Computed values

Crystal, Case, Theory, Remark, Energy relative to Ab Bc stacking [meV per unit cell]
parallel bilayer of BN midway between Ab Bc and Ab Ca stacking, "-4% in-plane biaxial strain, sites labeled bottom to top, uppercase for anions and lowercase for cations", HSE06-D3(BJ) on r2SCAN+rVV10 geometries, "not checked against measurements; sensitive to the layer spacing, which this method didn't relax", 3.11